First-principles data

[PBE0] Mg₂SeTe (P3m1): theoretical band gap = 3.28 eV
[N12-SX] HfNb (Cmmm): theoretical band gap = 0.00 eV [observed: HfNb (phase not stated): band gap 0 eV (a metal, no gap)]
[HSE06 hybrid DFT] NbPt₂Ni intermetallic (I4̄m2): theoretical band gap = 0.00 eV
[PBEsol+SOC] MoMn₂Al intermetallic (Fm3̄m), ε_biax = -4.5% in the (001) plane, all other strains zero: theoretical band gap = 0.00 eV